Task: estimate the SOGGA result for Al1 Mn2 (space group Fmmm, no. 69).
Answer: volume per atom 11.2 Å^3/atom

Task: estimate the B3PW91 result for a neutral Se antisite on the Te site (Se_Te) in Al2 Se2 Sr1 Te2 (space group Cccm, no. 66) (28 atoms per supercell).
Answer: theoretical widest DOS gap near the Fermi level EF 3.409 eV and theoretical energy of the lowest unoccupied state relative to the highest occupied state 3.409 eV

Task: estimate the hybrid DFT (HSE06) result for the (001) surface of K2IrO4 (space group C2/m) (17.4 Å film).
Answer: IP 4.12 eV

Task: estimate the hybrid DFT (HSE06) result for GaAlSb2 (space group I-42d).
Answer: theoretical bandgap 1.40 eV

Q: What does DFT (PBEsol) give for a (110) film of Ir2ZnAl (about 13 Å thick)?
A: The work function φ is 5.13 eV.

Q: What does DFT (r2SCAN) give for a Se-on-S substitution (Se_S) (next to 3 Re) in Re3 S4 Sn1 Te4 (space group R3m, no. 160) (substitution level 1/16)?
A: The density of states within about 0.4 eV of the Fermi energy is 0.394 states/eV per atom.

Q: What does PET-OMat-S+D3(BJ) (machine-learned potential) give for a neutral Ba self-interstitial (Ba_i) in Ba1 K2 S4 Th1 (space group P2/m, no. 10) (32-site supercell, all Δμ = 0 relative to the elemental phases)?
A: The formation enthalpy is 0.82 eV.

Q: What does SevenNet-l3i5 (machine-learned potential) give for Cd3 Pb4 S1 Se4 Te2 (space group Cm, no. 8)?
A: The volume per atom is 29.1 Å^3/atom.

Q: What does hybrid DFT (HSE06) give for Nb1 W4 (space group C2/m, no. 12)?
A: The density of states within about 0.2 eV of the Fermi energy is 0.317 states/eV per atom.

Q: What does v2-sregTM give for W2RuAl5 (space group P4/mmm)?
A: The density of states within about 0.4 eV of the Fermi energy is 0.561 states/eV per atom.

Q: What does r²SCAN+D3(BJ)-ATM give for a neutral In vacancy (site 1 of 4) in In4Ga3AlP8 (space group Pm) (32-atom cell, from the pure elements) (remark: doubtful)?
A: The formation enthalpy is 4.25 eV.

Task: estimate the HISS+SOC result for Ba2 Nb2 O7 (space group C2/m, no. 12).
Answer: theoretical widest DOS gap near the Fermi level EF 6.610 eV and theoretical energy of the lowest unoccupied state relative to the highest occupied state 6.610 eV

Task: estimate the DFT (LDA) result for the neutral H interstitial (H_i) in Al1 C2 V3 (space group P6_3/mmc, no. 194) (48-site supercell, all Δμ = 0 relative to the elemental phases) (remark: doubtful: it includes the strain energy of another functional's geometry).
Answer: formation enthalpy 0.09 eV

Q: What does r²SCAN+SOC give for ordered Rb0.8K0.2F (space group I4/mmm, no. 139)?
A: The E_f is -2.88 eV per atom.

Task: estimate the r²SCAN+SOC result for the (0001) surface of Ta5Mo2 (space group R-3m) (6.5 Å film).
Answer: work function φ 3.64 eV

Q: What does hybrid DFT (HSE06) give for a neutral O self-interstitial (O_i) in Cu1 O8 P2 Sr2 (space group C2/m, no. 12) (26-site supercell, all Δμ = 0 relative to the elemental phases) (remark: not the ground state)?
A: The formation enthalpy is 1.83 eV.